Task: estimate the CCSD(T)//ωB97X-D3(BJ) result for the gas-phase dissociative electron attachment e⁻ + Zr(NMe2)(OH)3 → Zr(OH)3 + NMe2⁻ (remark: not checked against measurements).
Answer: 0 K thermochemical threshold energy 3.24 eV